Simulation summary

Cu2Ga2Te3Se (C2); r2SCAN+rVV10; formation energy -0.37 eV per atom
SrCaSn (Pnma); r2SCAN meta-GGA; formation energy -0.81 eV per atom
NbNiGe (Pnma); r2SCAN meta-GGA; formation energy -0.53 eV per atom
Cu3Be (P4/mmm); r2SCAN meta-GGA; formation energy -0.05 eV per atom
Li3Sc(BO3)2 (P21/c); r2SCAN meta-GGA; formation energy -2.79 eV per atom
ZrPdPb (P63/mmc); r2SCANh; formation energy -0.53 eV per atom
FeRh6B3 (Cm); r2SCAN meta-GGA; formation energy -0.29 eV per atom
Hg2Cd3SeS4 (I-4m2); r2SCAN meta-GGA; formation energy -0.57 eV per atom
Mn2HfO6 (Pbcn); r2SCAN+U; formation energy -2.50 eV per atom
BiInS2 (P21/m); r2SCAN meta-GGA; formation energy -0.55 eV per atom
Sc2Mn3Ir (C2/m); r2SCAN meta-GGA; formation energy -0.47 eV per atom
Cu2VO5 (Pnnm); HSE06 hybrid DFT; formation energy -1.31 eV per atom
Sm2WN4 (Fddd); r2SCAN meta-GGA; formation energy -1.39 eV per atom
V2GaN (P63/mmc); GGA-PBEsol; formation energy -0.90 eV per atom
rock-salt HoSe; r2SCAN+rVV10; formation energy -1.99 eV per atom
Y2S3 (R-3c); r2SCAN meta-GGA; formation energy -2.39 eV per atom [observed: Y2S3 (P21/m): formation enthalpy -1180 kJ/mol (298 K)]
Ni5GeO4(BO3)2 (Pnma); r2SCAN+U; formation energy -1.80 eV per atom
Li8Fe4O11 (P1); r2SCAN meta-GGA; formation energy -1.89 eV per atom
Er2S3 (Pnma); HSE06 hybrid DFT; formation energy -2.30 eV per atom
BaAg2SiTe4 (I-42m); r2SCAN+rVV10; formation energy -0.61 eV per atom
Cu2NiO3 (Pmmn); r2SCAN meta-GGA; formation energy -0.86 eV per atom
ScPS4 (I-4); r2SCAN+rVV10; formation energy -0.93 eV per atom
beta-MoB; r2SCAN meta-GGA; formation energy -0.51 eV per atom [observed: MoB (phase not stated): formation enthalpy -88 kJ/mol, or -0.456 eV/atom]
Ir3Si2 (P-3m1); r2SCAN meta-GGA; formation energy -0.68 eV per atom
ZrTi2H4 (Fd-3m); GGA-PBEsol; formation energy -0.57 eV per atom
Hf6NiBi2 (P-62m); r2SCAN meta-GGA; formation energy -0.31 eV per atom
K2B2S7 (C2/c); r2SCAN meta-GGA; formation energy -0.77 eV per atom
Heusler Co2NbAl; r2SCAN meta-GGA; formation energy -0.46 eV per atom
Rb2KAsF6 (Fm-3m); r2SCAN meta-GGA; formation energy -2.66 eV per atom
Li2BaTe2 (I4/mmm); r2SCAN meta-GGA; formation energy -1.53 eV per atom
Cd3Te2S (P3m1); r2SCAN+rVV10; formation energy -0.56 eV per atom
HfMn4Ni15 (P4/mmm); r2SCAN meta-GGA; formation energy -0.24 eV per atom